First-principles data

Q: What does DFT-HSE06 give for an oxygen vacancy next to yttrium at the aluminum position in sapphire (aluminum oxide) (charge +1, spin 1/2, about C1 symmetry, nucleus: O with 4 Al at 1.87 to 1.96 Å, 3.29 Å from the atom with the most spin)?
A: The isotropic ¹⁷O hyperfine coupling a is -31.4 MHz, the axial ¹⁷O hyperfine coupling b (A∥ = a + 2b) is -5.94 MHz, the quadrupole coupling eQVzz/h of ¹⁷O is 2.22 MHz, the field-gradient asymmetry η is 0.47, the net spin on the atom (in its Voronoi cell) is 0.051 electrons and the net s spin on the atom (in its PAW sphere) is 0.004 electrons.

Q: What does DFT-HSE06 give for sodium at an interstitial site next to nitrogen at the oxygen position in quartz (silica) (P3_221) (charge -1, spin 1/2, about C1 symmetry, nucleus: O with 2 Si at 1.59 to 1.71 Å, 1.71 Å from the atom with the most spin) (remark: this charge is never the stable one)?
A: The isotropic ¹⁷O hyperfine coupling a is -136 MHz, the axial ¹⁷O hyperfine coupling b (A∥ = a + 2b) is -18.3 MHz, the quadrupole coupling eQVzz/h of ¹⁷O is -4.54 MHz, the field-gradient asymmetry η is 0.47, the net spin on the atom (in its Voronoi cell) is 0.139 electrons and the net s spin on the atom (in its PAW sphere) is 0.015 electrons.

Task: estimate the r2SCAN on HSE06 geometries result for vanadium at the hafnium position in monoclinic hafnia (P2_1/c) (charge -2, spin 3/2, about C1 symmetry, nucleus: O with 2 Hf at 1.98 to 2.06 Å and 1 V at 2.15 Å, 2.15 Å from the atom with the most spin) (remark: in a test radical the isotropic part was over 25% off the all-electron value).
Answer: isotropic ¹⁷O hyperfine coupling a 1.12 MHz and axial ¹⁷O hyperfine coupling b (A∥ = a + 2b) -0.22 MHz

Q: What does DFT-HSE06 give for nitrogen at the oxygen position next to carbon at the oxygen position in monoclinic zirconium dioxide (charge +2, spin 1/2, on the O site with 3 Zr at a mean 2.09 Å and the O site with 3 Zr at a mean 2.09 Å, about C1 symmetry, nucleus: O with 4 Zr at 2.09 to 2.32 Å, 4.09 Å from the atom with the most spin)?
A: The isotropic ¹⁷O hyperfine coupling a is -7.97 MHz, the axial ¹⁷O hyperfine coupling b (A∥ = a + 2b) is -2.66 MHz, the quadrupole coupling eQVzz/h of ¹⁷O is 0.74 MHz, the field-gradient asymmetry η is 0.52, the net spin on the atom (in its Voronoi cell) is 0.019 electrons and the net s spin on the atom (in its PAW sphere) is 0.001 electrons.

Task: estimate the PBEsol on HSE06 geometries result for hydrogen at an interstitial site next to aluminum at the yttrium position in bixbyite yttria (charge 0, spin 1/2, on the Y site with 6 O at a mean 2.28 Å, about C1 symmetry, nucleus: O with 1 H at 1.90 Å and 3 Y at 2.19 to 2.21 Å, 1.9 Å from the atom with the most spin) (remark: this charge is never the stable one).
Answer: isotropic ¹⁷O hyperfine coupling a -50.3 MHz, axial ¹⁷O hyperfine coupling b (A∥ = a + 2b) -37.4 MHz, quadrupole coupling eQVzz/h of ¹⁷O -3.51 MHz and net spin on the atom (in its Voronoi cell) 0.240 electrons

Q: What does PBEsol on HSE06 geometries give for fluorine at the oxygen position next to arsenic at the germanium position in tetragonal germania (charge +1, spin 1/2, about Cs symmetry, nucleus: O with 2 Ge at 1.86 to 1.93 Å and 1 As at 1.90 Å, 1.9 Å from the atom with the most spin) (remark: this charge is never the stable one)?
A: The isotropic ¹⁷O hyperfine coupling a is -81.7 MHz, the axial ¹⁷O hyperfine coupling b (A∥ = a + 2b) is -16.8 MHz, the quadrupole coupling eQVzz/h of ¹⁷O is 8.23 MHz and the net spin on the atom (in its Voronoi cell) is 0.106 electrons.

Q: What does DFT-HSE06 give for osmium at the titanium position in rutile titanium dioxide (P4_2/mnm) (charge +3, spin 1/2, about D2h symmetry, nucleus: O with 1 Os at 1.88 Å and 2 Ti at 2.07 to 2.09 Å, 1.88 Å from the atom with the most spin, mean of 4 alike)?
A: The isotropic ¹⁷O hyperfine coupling a is -3.37 MHz, the axial ¹⁷O hyperfine coupling b (A∥ = a + 2b) is -14.4 MHz, the quadrupole coupling eQVzz/h of ¹⁷O is -2.38 MHz, the field-gradient asymmetry η is 0.22, the net spin on the atom (in its Voronoi cell) is 0.076 electrons and the net s spin on the atom (in its PAW sphere) is 0.001 electrons.

Task: estimate the DFT-HSE06 result for F on O's site next to La on Zr's site in HfZrO4 (Pc) (polar orthorhombic phase, Hf and Zr in alternate (001) planes, charge +1, spin 1/2, on the O site with 2 Hf and 1 Zr at a mean 2.11 Å, about C1 symmetry, nucleus: O with 2 Zr at 2.03 to 2.18 Å and 1 Hf at 2.14 Å, 4.55 Å from the atom with the most spin) (remark: a lower, rearranged state exists).
Answer: isotropic ¹⁷O hyperfine coupling a -2.39 MHz, axial ¹⁷O hyperfine coupling b (A∥ = a + 2b) -2.97 MHz, quadrupole coupling eQVzz/h of ¹⁷O 1.38 MHz, field-gradient asymmetry η 0.86, net spin on the atom (in its Voronoi cell) 0.016 electrons and net p spin on the atom (in its PAW sphere) 0.014 electrons

Q: What does PBEsol on HSE06 geometries give for silicon at the gallium position next to carbon at the oxygen position in β-gallium(III) oxide (charge 0, spin 1/2, on the Ga site with 4 O at a mean 1.84 Å and the O site with 3 Ga at a mean 1.87 Å, about C1 symmetry, nucleus: O with 1 Si at 1.67 Å and 2 Ga at 2.01 to 2.06 Å, 2.8 Å from the atom with the most spin)?
A: The isotropic ¹⁷O hyperfine coupling a is -7.93 MHz, the axial ¹⁷O hyperfine coupling b (A∥ = a + 2b) is -4.23 MHz, the quadrupole coupling eQVzz/h of ¹⁷O is 4.49 MHz and the net spin on the atom (in its Voronoi cell) is 0.026 electrons.

Q: What does PBEsol on HSE06 geometries give for Li on Zn's site next to a vacancy of O in wurtzite ZnO (P63mc) (charge 0, spin 1/2, about Cs symmetry, nucleus: O with 4 Zn at 1.94 to 2.00 Å, 3.22 Å from the atom with the most spin, mean of 2 alike) (remark: this charge is never the stable one)?
A: The isotropic ¹⁷O hyperfine coupling a is -21.5 MHz, the axial ¹⁷O hyperfine coupling b (A∥ = a + 2b) is -4.79 MHz, the quadrupole coupling eQVzz/h of ¹⁷O is -0.87 MHz and the net spin on the atom (in its Voronoi cell) is 0.033 electrons.

Task: estimate the PBEsol on HSE06 geometries result for yttrium at the zirconium position in zirconium silicate (ZrSiO4) (I4_1/amd) (charge +1, spin 1, about C1 symmetry, nucleus: O with 1 Si at 1.66 Å and 2 Zr at 2.13 to 2.81 Å, 5.08 Å from the atom with the most spin).
Answer: isotropic ¹⁷O hyperfine coupling a -14.4 MHz, axial ¹⁷O hyperfine coupling b (A∥ = a + 2b) -30.7 MHz, quadrupole coupling eQVzz/h of ¹⁷O -5.78 MHz and net spin on the atom (in its Voronoi cell) 0.399 electrons

Task: estimate the PBEsol on HSE06 geometries result for antisite nitrogen on the oxygen sublattice next to fluorine at the oxygen position in sinoite (disilicon dinitride oxide) (charge +1, spin 1/2, about Cs symmetry, nucleus: O with 2 Si at 1.62 to 1.63 Å, 5.18 Å from the atom with the most spin, mean of 2 alike).
Answer: isotropic ¹⁷O hyperfine coupling a -2.95 MHz, axial ¹⁷O hyperfine coupling b (A∥ = a + 2b) -0.72 MHz, quadrupole coupling eQVzz/h of ¹⁷O -4.93 MHz and net spin on the atom (in its Voronoi cell) 0.004 electrons

Task: estimate the PBEsol on HSE06 geometries result for sulfur at the oxygen position in magnesium oxide (MgO) (Fm-3m) (charge +1, spin 1/2, about D2h symmetry, nucleus: O with 6 Mg at 2.10 to 2.14 Å, 3.0 Å from the atom with the most spin, mean of 8 alike).
Answer: isotropic ¹⁷O hyperfine coupling a -1.01 MHz, axial ¹⁷O hyperfine coupling b (A∥ = a + 2b) -4.27 MHz, quadrupole coupling eQVzz/h of ¹⁷O -0.52 MHz and net spin on the atom (in its Voronoi cell) 0.026 electrons

Task: estimate the PBEsol on HSE06 geometries result for hydrogen at an interstitial site next to lanthanum at the hafnium position in hafnium silicate (HfSiO4) (I4_1/amd) (charge +2, spin 1, about C1 symmetry, nucleus: O with 1 Si at 1.65 Å and 1 Hf at 2.09 Å, with the most spin) (remark: the defect's images may have set the spin's place).
Answer: isotropic ¹⁷O hyperfine coupling a -16.9 MHz, axial ¹⁷O hyperfine coupling b (A∥ = a + 2b) -34.5 MHz, quadrupole coupling eQVzz/h of ¹⁷O -6.35 MHz and net spin on the atom (in its Voronoi cell) 0.433 electrons

Q: What does DFT-HSE06 give for cobalt at the tin position in cassiterite (tin dioxide) (charge +1, spin 1, about C2v symmetry, nucleus: O with 1 Co at 1.81 Å and 2 Sn at 2.13 Å, 1.81 Å from the atom with the most spin) (remark: the ground state is unsure)?
A: The isotropic ¹⁷O hyperfine coupling a is -0.14 MHz, the axial ¹⁷O hyperfine coupling b (A∥ = a + 2b) is -9.99 MHz, the quadrupole coupling eQVzz/h of ¹⁷O is -7.39 MHz, the field-gradient asymmetry η is 0.87, the net spin on the atom (in its Voronoi cell) is 0.029 electrons and the net p spin on the atom (in its PAW sphere) is 0.022 electrons.